Q: What does PBEsol on rescaled r²SCAN geometries give for cleavage through a sheet of interstitial H in the (10-10) plane of Si3N4 (P63/m) (isostructural with β-Si3N4, 1 hydrogen per primitive planar cell (4.53 per nm²), uncharged cell, split between atomic planes separated by 1.24 Å to expose silicon on each side) (remark: not checked against measurements; may be of another magnetic state; the guest affects this cut only indirectly)?
A: The W_sep(with H) − W_sep(pure) per H atom for rigid cleavage is -0.03 eV, the rigid-block cohesive strength estimated at the separation of maximum traction in r2SCAN is 53.8 GPa and the peak traction change Δσ_max/σ_max,0 relative to the pure crystal (estimated at the r²SCAN peak opening) is -0.1 %.